First-principles data

| Compound | Space group | System | Theory | Result |
|---|---|---|---|---|
| In2(CO3)3 | R32, #155 | - | r2SCAN | formation energy -1.5 eV per atom |
| Ge7SiO16 | Fmmm | - | r2SCAN | atomic volume 9 Å³/atom |
| ScCu3 | Pmmn, #59 | - | r2SCAN | magnetic moment 0.0 μB/atom |
| LaNiPb3 | Cmmm, #65 | (010) surface plane | RPBE | E_ads(H) from RPBE -0.15 eV; ΔE_CH3* (RPBE) 1.15 eV; difference in adsorption energy (H minus CH3) calculated with the RPBE functional -1.30 eV |